Calculated properties

DFT (r2SCAN) run on Br2Lu2O5Sr3 (space group I4/mmm) finished: heat of formation = -3.18 eV/atom
DFT (r2SCAN) run on CoSn3Y2 (space group Cm) finished: heat of formation = -0.48 eV/atom
DFT (r2SCAN) run on Nb2NiOsSn2 (space group I-42d) finished: heat of formation = -0.30 eV/atom
DFT (r2SCAN) run on Gd2Ir2LaMg3Pt (space group Amm2) finished: heat of formation = -0.77 eV/atom
DFT (r2SCAN) run on BiO4Pa (space group I4_1/amd) finished: heat of formation = -2.83 eV/atom
DFT (r2SCAN) run on CuIr2La5 (space group I4/mcm) finished: heat of formation = -0.50 eV/atom
r2SCAN+rVV10 run on Br2Cs4FH (space group P2/m) finished: heat of formation = -1.78 eV/atom
DFT (r2SCAN) run on BSi6V10 (space group P-31m) finished: heat of formation = -0.67 eV/atom
DFT (r2SCAN) run on Zr3Se (space group I-4) finished: heat of formation = -0.78 eV/atom
DFT (r2SCAN) run on Pd5ScSi (space group P4/mmm) finished: heat of formation = -0.84 eV/atom
r2SCAN+U run on BaLiO5Pu (space group C2/c) finished: heat of formation = -2.62 eV/atom
DFT (r2SCAN) run on Ba3O9Pt2Y (space group P-3m1) finished: heat of formation = -2.20 eV/atom
DFT (r2SCAN) run on Sc8RhGa3 (space group P63mc) finished: heat of formation = -0.61 eV/atom
DFT (r2SCAN) run on HfMgS5Sr2 (space group Cmc2_1) finished: heat of formation = -2.04 eV/atom
DFT (r2SCAN) run on Na3Ho3SnS8 (space group R-3m) finished: heat of formation = -1.80 eV/atom
DFT (r2SCAN) run on Rb4IrO5 (space group I4) finished: heat of formation = -1.29 eV/atom